Simulation summary

MgNiIr (space group Imma) was studied in DFT-r2SCAN, where its absolute value of the nuclear quadrupole coupling constant of nickel equals 6.51 MHz and its highest nuclear quadrupole resonance frequency of nickel equals 3.36 MHz.
CsCaBr3 (space group I4/mcm) was studied in r²SCAN+rVV10, where its absolute value of the nuclear quadrupole coupling constant of calcium equals 0.301 MHz and its highest nuclear quadrupole resonance frequency of calcium equals 0.064 MHz.
Within DFT-r2SCAN, Ti<sub>3</sub>PdPt<sub>2</sub>ZnIn<sub>2</sub> (space group Amm2) is found to have an absolute value of the nuclear quadrupole coupling constant of zinc of 10.8 MHz, a highest nuclear quadrupole resonance frequency of zinc of 3.06 MHz, an electric field gradient V<sub>zz</sub> at In of 7.63 ×10²¹ V/m², an electric field gradient asymmetry η at the indium nucleus of 0.33, an absolute value of the nuclear quadrupole coupling constant of indium of 143 MHz and a highest nuclear quadrupole resonance frequency of indium of 23.5 MHz.
Within DFT-r2SCAN, SrCuMnS<sub>3</sub> (space group P2<sub>1</sub>/m) is found to have an absolute value of the nuclear quadrupole coupling constant of copper of 8.69 MHz, a highest nuclear quadrupole resonance frequency of copper of 4.70 MHz, an electric field gradient V<sub>zz</sub> at Mn of 1.64 ×10²¹ V/m², an electric field gradient asymmetry η at the manganese nucleus of 0.31, an absolute value of the nuclear quadrupole coupling constant of manganese of 13.1 MHz and a highest nuclear quadrupole resonance frequency of manganese of 3.86 MHz.
Within r²SCAN+rVV10, Rb<sub>2</sub>KNa<sub>3</sub>Br<sub>6</sub> (space group C2/m) is found to have an absolute value of the nuclear quadrupole coupling constant of potassium of 1.48 MHz and a highest nuclear quadrupole resonance frequency of potassium of 0.751 MHz.
BiSF (space group P63mc) was studied in DFT-r2SCAN, where its absolute value of the nuclear quadrupole coupling constant of sulfur equals 3.52 MHz, its highest nuclear quadrupole resonance frequency of sulfur equals 1.76 MHz, its electric field gradient V<sub>zz</sub> at F equals -4.68 ×10²¹ V/m² and its electric field gradient asymmetry η at the fluorine nucleus equals 0.00.
Within DFT-r2SCAN, La<sub>2</sub>RuC<sub>4</sub> (space group Ibam) is found to have an absolute value of the nuclear quadrupole coupling constant of ruthenium of 111 MHz and a highest nuclear quadrupole resonance frequency of ruthenium of 31.8 MHz.
Within DFT-r2SCAN, BaMg9Ga2 (space group I41/amd) is found to have an absolute value of the nuclear quadrupole coupling constant of gallium of 13.3 MHz and a highest nuclear quadrupole resonance frequency of gallium of 6.79 MHz.
Within DFT-r2SCAN, MgCuGe (space group I4/mmm) is found to have an absolute value of the nuclear quadrupole coupling constant of copper of 6.00 MHz, a highest nuclear quadrupole resonance frequency of copper of 3.01 MHz, an electric field gradient V<sub>zz</sub> at Ge of 2.39 ×10²¹ V/m², an electric field gradient asymmetry η at the germanium nucleus of 0.00, an absolute value of the nuclear quadrupole coupling constant of germanium of 11.3 MHz and a highest nuclear quadrupole resonance frequency of germanium of 1.88 MHz.
Within DFT-r2SCAN, CsPdH<sub>3</sub> (space group P6<sub>3</sub>/mmc) is found to have an absolute value of the nuclear quadrupole coupling constant of palladium of 140 MHz, a highest nuclear quadrupole resonance frequency of palladium of 42.0 MHz, an electric field gradient V<sub>zz</sub> at H of -0.41 ×10²¹ V/m², an electric field gradient asymmetry η at the hydrogen nucleus of 0.37, an absolute value of the nuclear quadrupole coupling constant of hydrogen of 0.029 MHz and a highest nuclear quadrupole resonance frequency of hydrogen of 0.024 MHz.
Ca<sub>6</sub>EuO(PO<sub>4</sub>)<sub>4</sub> (space group R-3m) was studied in DFT-r2SCAN, where its absolute value of the nuclear quadrupole coupling constant of europium equals 329 MHz and its highest nuclear quadrupole resonance frequency of europium equals 98.7 MHz.
Within DFT-r2SCAN, LaNiPdSb<sub>2</sub> (space group P4/nmm) is found to have an absolute value of the nuclear quadrupole coupling constant of nickel of 0.963 MHz and a highest nuclear quadrupole resonance frequency of nickel of 0.481 MHz.
Ca<sub>2</sub>TiRuO<sub>6</sub> (space group P2<sub>1</sub>/c) was studied in DFT-r2SCAN, where its absolute value of the nuclear quadrupole coupling constant of titanium equals 4.15 MHz, its highest nuclear quadrupole resonance frequency of titanium equals 0.845 MHz, its electric field gradient V<sub>zz</sub> at Ru equals -2.58 ×10²¹ V/m², its electric field gradient asymmetry η at the ruthenium nucleus equals 0.26, its absolute value of the nuclear quadrupole coupling constant of ruthenium equals 28.7 MHz and its highest nuclear quadrupole resonance frequency of ruthenium equals 8.50 MHz.
BaCoCr2O8 (space group C2/m) was studied in r²SCAN+U, where its absolute value of the nuclear quadrupole coupling constant of cobalt equals 92.9 MHz, its highest nuclear quadrupole resonance frequency of cobalt equals 19.4 MHz, its electric field gradient V<sub>zz</sub> at Cr equals 1.50 ×10²¹ V/m², its electric field gradient asymmetry η at the chromium nucleus equals 0.12, its absolute value of the nuclear quadrupole coupling constant of chromium equals 5.44 MHz and its highest nuclear quadrupole resonance frequency of chromium equals 2.73 MHz.
C<sub>15</sub>H<sub>14</sub>AuCl<sub>2</sub>NS<sub>2</sub> (space group C2/c) was studied in r²SCAN+rVV10, where its absolute value of the nuclear quadrupole coupling constant of sulfur equals 32.3 MHz, its highest nuclear quadrupole resonance frequency of sulfur equals 16.8 MHz, its electric field gradient V<sub>zz</sub> at Cl equals 24.1 ×10²¹ V/m², its electric field gradient asymmetry η at the chlorine nucleus equals 0.11, its absolute value of the nuclear quadrupole coupling constant of chlorine equals 47.7 MHz and its highest nuclear quadrupole resonance frequency of chlorine equals 23.9 MHz.
TiNbGa (space group P6<sub>3</sub>/mmc) was studied in DFT-r2SCAN, where its absolute value of the nuclear quadrupole coupling constant of niobium equals 24.9 MHz, its highest nuclear quadrupole resonance frequency of niobium equals 4.14 MHz, its electric field gradient V<sub>zz</sub> at Ga equals 2.34 ×10²¹ V/m², its electric field gradient asymmetry η at the gallium nucleus equals 0.00, its absolute value of the nuclear quadrupole coupling constant of gallium equals 9.68 MHz and its highest nuclear quadrupole resonance frequency of gallium equals 4.84 MHz.